DFT results

MgSiAsP in C2, C2 order / HSE06 / relative energy vs. I212121 ordering 0.466 meV per atom
AgGaSO in Pc, ordering with P1 symmetry, 50% of pairs unlike / r²SCAN+D4 (remark: doubtful: it includes the strain energy of another functional's geometry) / relative energy vs. I212121 ordering 17.36 meV per atom
MgGeSbAs in C2, ordering with C2 symmetry, 67% of pairs unlike / HSE06 (remark: doubtful: it includes the strain energy of another functional's geometry) / relative energy vs. I212121 ordering -0.003 meV per atom
CuAlSTe in Ama2 / B1WC (remark: doubtful: it includes the strain energy of another functional's geometry) / relative energy vs. I212121 ordering 43.49 meV per atom